DFT results

PET-OMAD, Reuss's bound at 300 K (on a structure that the potential relaxed and DFT didn't) gives orthorhombic Na2AgP in Cmcm a MLIP-predicted bulk modulus (Reuss average) at 300 K of 28 GPa.
PET-OMat, Reuss's bound at 300 K (on a structure that the potential relaxed and DFT didn't) predicts that DyMgPb in I4/mmm has a MLIP-predicted bulk modulus (Reuss average) at 300 K of 53 GPa.
a learned potential, Reuss's bound at 300 K, on a structure that the potential relaxed and DFT didn't gives K2Sr2PbO5 in P-1 a MLIP-predicted bulk modulus (Reuss average) at 300 K of 73.7 GPa.
PET-OMAD, Reuss's bound at 300 K, on a structure that the potential relaxed and DFT didn't gives rhombohedral HgIn3Sb3Te in R3m a MLIP-predicted bulk modulus (Reuss average) at 300 K of 41.9 GPa.
a learned potential, Reuss's bound at 300 K, on a structure that the potential relaxed and DFT didn't predicts that hexagonal Ti5Si3C in P63/mcm has a MLIP-predicted bulk modulus (Reuss average) at 300 K of 154.6 GPa.
a learned potential, Reuss's bound at 300 K, on a structure that the potential relaxed and DFT didn't predicts that pyrite-type OsTe2 has a MLIP-predicted bulk modulus (Reuss average) at 300 K of 144.2 GPa.
a learned potential, Reuss's bound at 300 K, on a structure that the potential relaxed and DFT didn't predicts that cubic MgPd6BBi in F-43m has a MLIP-predicted bulk modulus (Reuss average) at 300 K of 144.9 GPa.
a learned potential, Reuss's bound at 300 K, on a structure that the potential relaxed and DFT didn't predicts that Tb2Rh2In in Immm has a MLIP-predicted bulk modulus (Reuss average) at 300 K of 106.2 GPa.